First-principles data

r2SCAN predicts that CaAuAl3 (I4mm) has a field gradient Vzz (Ca) of 1.85 ×10²¹ V/m², a field gradient's asymmetry (Ca) of 0.00, a quadrupole coupling size (Ca) of 1.83 MHz and a highest NQR line (Ca) of 0.392 MHz. r2SCAN+U gives GaFeLa2O6 (P21/c, No. 14) a field gradient Vzz (La) of -11.2 ×10²¹ V/m², a field gradient's asymmetry (La) of 0.27, a quadrupole coupling size (La) of 55.8 MHz, a highest NQR line (La) of 11.9 MHz, a field gradient Vzz (Fe) of -0.50 ×10²¹ V/m² and a field gradient's asymmetry (Fe) of 0.45. r2SCAN+rVV10 predicts that BiAgSe2 (I41/amd, No. 141) has a field gradient Vzz (Ag) of 2.57 ×10²¹ V/m², a field gradient's asymmetry (Ag) of 0.00, a field gradient Vzz (Bi) of -6.13 ×10²¹ V/m², a field gradient's asymmetry (Bi) of 0.00, a quadrupole coupling size (Bi) of 62.6 MHz and a highest NQR line (Bi) of 10.4 MHz. r2SCAN+rVV10 gives CuC5N2H5I (P-1, No. 2) a field gradient Vzz (Cu) of -5.29 ×10²¹ V/m², a field gradient's asymmetry (Cu) of 0.28, a quadrupole coupling size (Cu) of 28.1 MHz, a highest NQR line (Cu) of 14.3 MHz, a field gradient Vzz (I) of 26.8 ×10²¹ V/m² and a field gradient's asymmetry (I) of 0.39. r2SCAN+rVV10 gives In2SnSe5 (P1) a field gradient Vzz (Sn) of 11.7 ×10²¹ V/m² and a field gradient's asymmetry (Sn) of 0.70. r2SCAN predicts that Rh4Mn3Hf (Im-3m, No. 229) has a field gradient Vzz (Hf) of 0.00 ×10²¹ V/m², a field gradient Vzz (Mn) of 0.35 ×10²¹ V/m², a field gradient's asymmetry (Mn) of 0.00, a quadrupole coupling size (Mn) of 2.79 MHz, a highest NQR line (Mn) of 0.837 MHz and a field gradient Vzz (Rh) of 6.77 ×10²¹ V/m². r2SCAN+U gives Zn2CuSrF8 (Cmmm, No. 65) a field gradient Vzz (Sr) of -7.40 ×10²¹ V/m², a field gradient's asymmetry (Sr) of 0.90, a quadrupole coupling size (Sr) of 54.6 MHz, a highest NQR line (Sr) of 8.48 MHz, a field gradient Vzz (Cu) of -27.7 ×10²¹ V/m² and a field gradient's asymmetry (Cu) of 0.07. r2SCAN predicts that Ag2LaF8 (I422, No. 97) has a field gradient Vzz (F) of 15.4 ×10²¹ V/m² and a field gradient's asymmetry (F) of 0.09.